monoclinic HfO2 (space group P21/c), Y on Hf's site next to interstitial Cu, charge +1, spin 1/2, about C1 symmetry, nucleus: Hf with 7 O at 2.05 to 2.20 Å and 1 Cu at 2.55 Å, 2.55 Å from the atom with the most spin by HSE (remark: hardly checked against measurements for such a metal; the isotropic part lacks core polarization) => A_iso(¹⁷⁷Hf) -5.50 MHz, dipolar ¹⁷⁷Hf hyperfine coupling constant T (A∥ = a_iso + 2T) -0.31 MHz